Computed values

Q: What does hybrid DFT (HSE06) give for H interstitial near the m-HfO₂(001)/a-SiO₂ interface (0.5 Å into the amorphous SiO2 from interface 1, bonded to 1 O at charge +1, bonded to 2 Hf at charge -1, Fermi level at the VBM of monoclinic HfO2, against H2 molecules) (remark: one site in one model; its depth differs with its charge; not checked against measurements)?
A: The formation energy for a defect charge of -1 is 4.81 eV.

Q: What does RPBE//rev-vdW-DF2 give for Rh(CO) on the (111) surface of rhodium precovered with 9.9 AlCl species per nm² (1.01 nm² cell) (remark: the same calculation in rev-vdW-DF2 missed its lab check on clean surfaces; the surface itself rearranges; the layer rearranges into a higher form than its reference, and a lower one may exist)?
A: The formation energy (reference phases: Rh(s), CH₄(g), H₂O(g), H₂(g)) is 2.15 eV and the shift in adsorption energy vs. the clean surface (positive if weaker) is -0.10 eV.

Q: What does RPBE//rev-vdW-DF2 give for SiCl3 adsorbed on Ru(0001) (remark: the same calculation in rev-vdW-DF2 missed its lab check)?
A: The formation energy E_f with respect to gaseous HCl, SiH₄ and H₂ is -3.01 eV.

Q: What does DD-PBE0 give for amorphous indium gallium zinc oxide (In:Ga:Zn = 2:1:1 in atomic ratio) with interstitial fluorine (at a site where it rests at charge -1 as a fluoride ion, with F bonded to In at 2.14 Å, In at 2.19 Å, Fermi level at the conduction band minimum, against ½F2) (remark: a learned potential made the glass; not checked against measurements; one site in one model)?
A: The energy of formation for charge state -1 is -3.88 eV.

Task: estimate the rev-vdW-DF2 result for Mo(N(CH3)2)2 adsorbed on Mo(321) (remark: this method missed its lab check).
Answer: formation energy (reference phases: Mo(s), CH₄(g), NH₃(g), H₂(g)) 1.36 eV

Task: estimate the HISS result for interstitial Cl in amorphous In-Zn oxide (In:Zn = 1:3) (mean over sites, Fermi level at the conduction band minimum, against ½Cl2) (remark: a learned potential made the glass; not checked against measurements).
Answer: energy of formation for charge state -1 -0.79 eV

Q: What does DFT (r2SCAN) give for nitrogen substituting for oxygen in amorphous gallium zinc oxide with Ga:Zn = 2:1 (at an O site originally bonded to Ga at 1.83 Å, Ga at 1.94 Å, Zn at 2.09 Å, Fermi level at the conduction band minimum, against ½N2 and ½O2) (remark: a learned potential made the glass; not checked against measurements, and a related check on crystals missed; one site in one model; includes a lasting rearrangement of the glass)?
A: The energy of formation for charge state +1 is 6.28 eV.

Q: What does RPBE//rev-vdW-DF2 give for CH₂N on W(110) (remark: the same calculation in rev-vdW-DF2 missed its lab check)?
A: The formation energy E_f with respect to gaseous CH₄, NH₃ and H₂ is 0.49 eV.

Task: estimate the HSE06 (relaxed in HSE06) result for amorphous indium gallium zinc oxide (In:Ga:Zn = 1:3:6 in atomic ratio) with interstitial fluorine (at a site where it rests at charge -1 as a fluoride ion, with F bonded to In at 2.13 Å, In at 2.21 Å, Fermi level at the conduction band minimum, against ½F2) (remark: a learned potential made the glass; not checked against measurements; one site in one model).
Answer: energy of formation for charge state -1 -4.27 eV

Q: What does rev-vdW-DF2 give for cyclo[CH(SiH)CHCHCHCH] adsorbed on Ni/Si-terminated NiSi(010) (axes b < a < c) (remark: this method missed its lab check)?
A: The formation energy E_f with respect to gaseous SiH₄, CH₄ and H₂ is 3.58 eV.

Task: estimate the r2SCAN+rVV10//rev-vdW-DF2 result for Ta(NH)Br₂_ad on N-term. ε-TaN(10-11) (remark: the same calculation in rev-vdW-DF2 missed its lab check).
Answer: formation energy (reference phases: Ta(s), HBr(g), NH₃(g), H₂(g)) -6.23 eV

Q: What does DD-PBE0 give for F interstitial in amorphous In-Ga-O (In:Ga = 1:2) (at a site where it rests at charge -1 as a fluoride ion, with F bonded to Ga at 1.92 Å, In at 2.14 Å, Fermi level at the conduction band minimum, against ½F2) (remark: a learned potential made the glass; not checked against measurements; one site in one model)?
A: The energy of formation for charge state -1 is -3.91 eV.

Task: estimate the optB88-vdW//rev-vdW-DF2 result for CH₂ on Ir(211) (remark: the same calculation in rev-vdW-DF2 missed its lab check).
Answer: formation energy w.r.t. CH₄(g) + H₂(g) 0.10 eV

Q: What does r2SCAN+rVV10//rev-vdW-DF2 give for IrCp adsorbed on Al/Ir-terminated IrAl(110) (remark: the same calculation in rev-vdW-DF2 missed its lab check)?
A: The formation energy relative to Ir(s), CH₄(g) and H₂(g) is 5.96 eV.

Task: estimate the r2SCAN+rVV10//rev-vdW-DF2 result for Al(N(CH3)2)2 adsorbed on Al-terminated θ-CuAl2(001) (remark: the same calculation in rev-vdW-DF2 missed its lab check).
Answer: formation energy (reference phases: Al(s), CH₄(g), NH₃(g), H₂(g)) 1.98 eV

Task: estimate the optB88-vdW//rev-vdW-DF2 result for Mo((CH3)3CNH2)((CH3)3CN)(NH) adsorbed on Mo/N-terminated β-Mo2N(001) (remark: the same calculation in rev-vdW-DF2 missed its lab check).
Answer: formation energy (reference phases: Mo(s), CH₄(g), NH₃(g), H₂(g)) 2.62 eV